Computed values

amorphous SiO2 with 4.1 OH/nm², reaction OH* + HexSH → C6H13S* + H2O (HexSH = hexanethiol), 1.45 nm² cell, gas at 10 Pa | transition-state theory on optB88-vdW//r2SCAN+rVV10 (remark: not checked against measurements; one patch of a glass that a learned potential made; the slab has a lower form) | E_A (Arrhenius) for volatile product desorption at 250 °C: 0.27 eV | log10 k_des (k_des in s⁻¹) for the gaseous product at 250 °C: 11.7